First-principles data

r2SCAN on r2SCAN+rVV10 geometries run on amorphous SiO2 with a surface Si-CH3 density of 4.1 nm⁻², C atom (in a molecule with no bond to the surface; bonded to 3 H and C; 1.5 Å above the adsorbate-free surface's top heavy atom) of intact adsorbed (3-aminopropyl)triethoxysilane, coverage 0.69 per nm² (remark: one small patch, and a learned potential made the glass) finished: C Bader charge (ground state) = 0.00 e, Bader charge on core-ionised C, counting the hole's positive charge = -1.14 e, Bader electrons gained by the adsorbate upon core-hole creation (overestimates the charge transfer) = 0.05